With r2SCAN+rVV10, we obtain for CsRb₂GaBi₂ (space group Ibam, No. 72) a 4p-projected electron count per Ga site in the occupied bands of 2.0, a 6s-projected electron count per Bi site in the occupied bands of 1.7, a barycentre of the filled part of the Bi 6s band referenced to the valence band edge E_v of -9.99 eV, a 6p-projected electron count per Bi site in the occupied bands of 4.1 and a barycentre of the filled part of the Bi 6p band referenced to the valence band edge E_v of -1.13 eV.
With r2SCAN+U, we obtain for Cd3PuO6 (space group P-1) a 4d-projected electron count per Cd site in the occupied bands of 9.9, a barycentre of the filled part of the Cd 4d band referenced to the valence band edge E_v of -6.75 eV, a 6d-projected electron count per Pu site in the occupied bands of 1.7, a barycentre of the filled part of the Pu 6d band referenced to the valence band edge E_v of -3.79 eV, a 5f-projected electron count per Pu site in the occupied bands of 4.7 and a barycentre of the filled part of the Pu 5f band referenced to the valence band edge E_v of -1.89 eV.
Calculations on La₅Cu₂Zn (space group I4/mcm, No. 140) with r2SCAN yield a 3d-projected electron count per Zn site in the occupied bands of 9.9 and a Zn 3d-band center vs. E_F (occupied states) of -7.04 eV.
Calculations on PbFe(SeO4)2 (space group C2/m) with r2SCAN+U yield a 6s-projected electron count per Pb site in the occupied bands of 1.9, a barycentre of the filled part of the Pb 6s band referenced to the valence band edge E_v of -6.63 eV, a 6p-projected electron count per Pb site in the occupied bands of 0.8, a barycentre of the filled part of the Pb 6p band referenced to the valence band edge E_v of -5.11 eV, a 3d-projected electron count per Fe site in the occupied bands of 6.1 and a barycentre of the filled part of the Fe 3d band referenced to the valence band edge E_v of -3.24 eV.
With r2SCAN, we obtain for Ta₂Nb₂Tc (space group I4/mmm, No. 139) a 5d-projected electron count per Ta site in the occupied bands of 3.9, a Ta 5d-band center vs. E_F (occupied states) of -2.19 eV, a 4d-projected electron count per Nb site in the occupied bands of 4.3, a Nb 4d-band center vs. E_F (occupied states) of -1.71 eV, a 4d-projected electron count per Tc site in the occupied bands of 6.2 and a Tc 4d-band center vs. E_F (occupied states) of -2.45 eV.
Calculations on Sc2Fe2GeSiC (space group Cm) with r2SCAN yield a 3d-projected electron count per Sc site in the occupied bands of 1.9, a Sc 3d-band center vs. E_F (occupied states) of -2.40 eV, a 3d-projected electron count per Fe site in the occupied bands of 6.8, a Fe 3d-band center vs. E_F (occupied states) of -2.84 eV, a 4s-projected electron count per Ge site in the occupied bands of 1.4 and a Ge 4s-band center vs. E_F (occupied states) of -9.40 eV.
Calculations on Mg2Pt2Ga (space group C2/c) with r2SCAN yield a 5d-projected electron count per Pt site in the occupied bands of 9.2, a Pt 5d-band center vs. E_F (occupied states) of -3.58 eV, a 4s-projected electron count per Ga site in the occupied bands of 1.4, a Ga 4s-band center vs. E_F (occupied states) of -6.79 eV, a 4p-projected electron count per Ga site in the occupied bands of 2.7 and a Ga 4p-band center vs. E_F (occupied states) of -3.68 eV.
Calculations on Y₂GaSe (space group Cmcm, No. 63) with r2SCAN yield a 4d-projected electron count per Y site in the occupied bands of 2.0, an Y 4d-band center vs. E_F (occupied states) of -2.55 eV, a 4s-projected electron count per Ga site in the occupied bands of 1.1, a Ga 4s-band center vs. E_F (occupied states) of -6.22 eV, a 4p-projected electron count per Ga site in the occupied bands of 2.4 and a Ga 4p-band center vs. E_F (occupied states) of -1.87 eV.
With r2SCAN, we obtain for La₂Zn₃In₅ (space group Ibam, No. 72) a 5s-projected electron count per In site in the occupied bands of 1.2, an In 5s-band center vs. E_F (occupied states) of -6.09 eV, a 5p-projected electron count per In site in the occupied bands of 2.5 and an In 5p-band center vs. E_F (occupied states) of -3.04 eV.
Calculations on Li₂GeF₆ (lithium hexafluorogermanate) (space group P4₂/mnm, No. 136) with r2SCAN yield a 4s-projected electron count per Ge site in the occupied bands of 0.5, a barycentre of the filled part of the Ge 4s band referenced to the valence band edge E_v of -6.61 eV, a 4p-projected electron count per Ge site in the occupied bands of 0.7, a barycentre of the filled part of the Ge 4p band referenced to the valence band edge E_v of -3.89 eV, a 2p-projected electron count per F site in the occupied bands of 5.6 and a barycentre of the filled part of the F 2p band referenced to the valence band edge E_v of -1.76 eV.
Calculations on V₅NiPt₄ (space group P4/mmm, No. 123) with r2SCAN yield a 3d-projected electron count per V site in the occupied bands of 3.9, a V 3d-band center vs. E_F (occupied states) of -1.87 eV, a 3d-projected electron count per Ni site in the occupied bands of 8.8, a Ni 3d-band center vs. E_F (occupied states) of -2.49 eV, a 5d-projected electron count per Pt site in the occupied bands of 8.8 and a Pt 5d-band center vs. E_F (occupied states) of -4.37 eV.
Calculations on MgNiTi(PO₄)₃ (space group R3c, No. 161) with r2SCAN+U yield a 2p-projected electron count per O site in the occupied bands of 5.0 and an O 2p-band center vs. E_F (occupied states) of -3.37 eV.
Calculations on La₂MgPt₄Sb₃ (space group P4̄m2, No. 115) with r2SCAN yield a 5d-projected electron count per La site in the occupied bands of 2.2, a La 5d-band center vs. E_F (occupied states) of -2.55 eV, a 4f-projected electron count per La site in the occupied bands of 0.2, a La 4f-band center vs. E_F (occupied states) of -1.97 eV, a 5d-projected electron count per Pt site in the occupied bands of 9.2 and a Pt 5d-band center vs. E_F (occupied states) of -3.59 eV.
With r2SCAN, we obtain for Y4Co2InGe4 (space group C2/m) a 4d-projected electron count per Y site in the occupied bands of 2.2, an Y 4d-band center vs. E_F (occupied states) of -2.41 eV, a 3d-projected electron count per Co site in the occupied bands of 7.9, a Co 3d-band center vs. E_F (occupied states) of -1.98 eV, a 5s-projected electron count per In site in the occupied bands of 1.1 and an In 5s-band center vs. E_F (occupied states) of -5.95 eV.
Calculations on Zn₃MnCr₈Te₁₆ (space group R3m, No. 160) with r2SCAN+rVV10 yield a 3d-projected electron count per Zn site in the occupied bands of 10, a Zn 3d-band center vs. E_F (occupied states) of -7.77 eV, a 3d-projected electron count per Mn site in the occupied bands of 5.4, a Mn 3d-band center vs. E_F (occupied states) of -3.97 eV, a 3d-projected electron count per Cr site in the occupied bands of 4.8 and a Cr 3d-band center vs. E_F (occupied states) of -2.63 eV.
Calculations on Rb₄NaNi₃F₁₂ (space group Im3̄m, No. 229) with r2SCAN+U yield a 4p-projected electron count per Rb site in the occupied bands of 6.0, a Rb 4p-band center vs. E_F (occupied states) of -7.73 eV, a 3d-projected electron count per Ni site in the occupied bands of 8.0, a Ni 3d-band center vs. E_F (occupied states) of -2.56 eV, a 2p-projected electron count per F site in the occupied bands of 5.7 and a F 2p-band center vs. E_F (occupied states) of -2.62 eV.
Calculations on La₂Cu₃AgGe₄ (space group P4̄m2, No. 115) with r2SCAN yield a 4d-projected electron count per Ag site in the occupied bands of 9.7, an Ag 4d-band center vs. E_F (occupied states) of -5.39 eV, a 4s-projected electron count per Ge site in the occupied bands of 1.5, a Ge 4s-band center vs. E_F (occupied states) of -8.57 eV, a 4p-projected electron count per Ge site in the occupied bands of 3.1 and a Ge 4p-band center vs. E_F (occupied states) of -2.89 eV.
Calculations on C3H9Cl3GaOP (space group Cc) with r2SCAN+rVV10 yield a 4s-projected electron count per Ga site in the occupied bands of 0.8, a barycentre of the filled part of the Ga 4s band referenced to the valence band edge E_v of -7.42 eV, a 4p-projected electron count per Ga site in the occupied bands of 0.9, a barycentre of the filled part of the Ga 4p band referenced to the valence band edge E_v of -2.40 eV, a 1s-projected electron count per H site in the occupied bands of 0.7 and a barycentre of the filled part of the H 1s band referenced to the valence band edge E_v of -4.72 eV.
With r2SCAN, we obtain for ScPtSi (space group P6̄2m, No. 189) a 3d-projected electron count per Sc site in the occupied bands of 1.9, a Sc 3d-band center vs. E_F (occupied states) of -2.43 eV, a 5d-projected electron count per Pt site in the occupied bands of 8.9, a Pt 5d-band center vs. E_F (occupied states) of -4.32 eV, a 3p-projected electron count per Si site in the occupied bands of 3.1 and a Si 3p-band center vs. E_F (occupied states) of -3.71 eV.
Calculations on La5Ni6Ga11 (space group Cmmm) with r2SCAN yield a 5d-projected electron count per La site in the occupied bands of 2.3, a La 5d-band center vs. E_F (occupied states) of -2.84 eV, a 4f-projected electron count per La site in the occupied bands of 0.2, a La 4f-band center vs. E_F (occupied states) of -1.76 eV, a 3d-projected electron count per Ni site in the occupied bands of 8.8 and a Ni 3d-band center vs. E_F (occupied states) of -2.13 eV.
Calculations on TiV₂Pd (space group Ama2, No. 40) with r2SCAN yield a 3d-projected electron count per Ti site in the occupied bands of 2.9, a Ti 3d-band center vs. E_F (occupied states) of -1.66 eV, a 3d-projected electron count per V site in the occupied bands of 3.9, a V 3d-band center vs. E_F (occupied states) of -1.45 eV, a 4d-projected electron count per Pd site in the occupied bands of 9.1 and a Pd 4d-band center vs. E_F (occupied states) of -4.19 eV.
Calculations on In4Se (space group I4/m) with r2SCAN+rVV10 yield a 5s-projected electron count per In site in the occupied bands of 1.4, an In 5s-band center vs. E_F (occupied states) of -4.49 eV, a 5p-projected electron count per In site in the occupied bands of 1.5, a 4p-projected electron count per Se site in the occupied bands of 4.4 and a Se 4p-band center vs. E_F (occupied states) of -3.43 eV.
Calculations on Ba₁₀Bi₇Sb₃O₃₀ (space group P1̄, No. 2) with r2SCAN yield a 5p-projected electron count per Ba site in the occupied bands of 5.9, a barycentre of the filled part of the Ba 5p band referenced to the valence band edge E_v of -11.80 eV, a 6s-projected electron count per Bi site in the occupied bands of 1.5, a barycentre of the filled part of the Bi 6s band referenced to the valence band edge E_v of -8.56 eV, a 6p-projected electron count per Bi site in the occupied bands of 1.2 and a barycentre of the filled part of the Bi 6p band referenced to the valence band edge E_v of -4.69 eV.
With r2SCAN, we obtain for Ca₃Ag₈ (space group Im3̄m, No. 229) a 4d-projected electron count per Ag site in the occupied bands of 9.9 and an Ag 4d-band center vs. E_F (occupied states) of -5.00 eV.